Computed values

[HSE03] Bi5Se8 in F-43m, P substituting for Se (4-fold site), 3.12% P (remark: doubtful: the average over energy may be far from the value at the Fermi level itself, and can even change the other way): density of states within about 0.4 eV of the Fermi level = 0.251 states/eV per atom
[DFT (r2SCAN)] Pd₆Ca₂Si in R-3m, lead incorporated on the silicon sublattice (PbSi), 1 in every 4 substituted: density of states within about 0.4 eV of the Fermi level = 0.232 states/eV per atom
[v2-sregTM] Hf₄SiP in P4/mcc, vanadium incorporated on the hafnium sublattice, 1 in every 16 substituted: density of states within about 0.4 eV of the Fermi level = 0.447 states/eV per atom
[DFT (PBEsol)] Mo₃V in Fm-3m, niobium incorporated on the vanadium sublattice (Nb(V)), 1 in every 8 substituted: density of states within about 0.4 eV of the Fermi level = 0.552 states/eV per atom
[r²SCAN+rVV10] Al₄Ga₃CuBa₂ in P-4m2, neutral gallium vacancy defect (VGa) (5-fold site), simulation box of 30 atoms: density of states within about 0.4 eV of the Fermi level = 0.347 states/eV per atom
[DFT (PBEsol)] PdPtSi in P4/nmm, neutral platinum antisite on the palladium site (PtPd), simulation box of 24 atoms: density of states within about 0.4 eV of the Fermi level = 0.212 states/eV per atom
[OFR2] CuPd₂Ca₂ in C2/m: density of states within about 0.4 eV of the Fermi level = 0.359 states/eV per atom
[DFT (PBEsol)] MoW₂NbB₄ in Amm2, carbon incorporated on the boron sublattice (CB) (site 1 of 3), 1 in every 12 substituted: density of states within about 0.4 eV of the Fermi level = 0.386 states/eV per atom
[DFT (PBEsol)] Ga₂Fe₅Si in I4/mmm: density of states within about 0.4 eV of the Fermi level = 0.831 states/eV per atom, spin polarisation near the Fermi level = 19.97 %, shear modulus (Hill average) = 122.4 GPa, Young's modulus (Hill average) = 312.8 GPa, elastic constant C11 = 415.1 GPa, elastic constant C12 = 123.0 GPa
[hybrid DFT (HSE06)] MnAl6 in Cmcm, Ag substituting for Al (site 2 of 3), 1 in 24: density of states within about 0.4 eV of the Fermi level = 0.237 states/eV per atom
[HSEsol] InSr₅Ge₂ in Fmmm, neutral germanium antisite on the indium site (GeIn), simulation box of 32 atoms: density of states within about 0.4 eV of the Fermi level = 0.557 states/eV per atom
[HISS] Sr3Ta2TiO9 in P-3m1, N substituting for O (next to 2 Ta), 3.7% N: density of states within about 0.4 eV of the Fermi level = 0.179 states/eV per atom